When a Cd_Y center in YAl3N4 (Cm, #8) (an ordered alloy) is calculated with HSE06 hybrid DFT (remark: this charge state isn't settled), the shortest Cd–N separation, defect charge +3 is 2.09 angstrom, the distance of the Cd atom from the lattice site, charge +3 is 0.42 angstrom, the shortest Cd–N separation, defect charge +2 is 2.04 angstrom, the distance of the Cd atom from the lattice site, charge +2 is 0.61 angstrom, the shortest Cd–N separation, defect charge 0 is 2.13 angstrom and the distance of the Cd atom from the lattice site, charge 0 is 0.17 angstrom.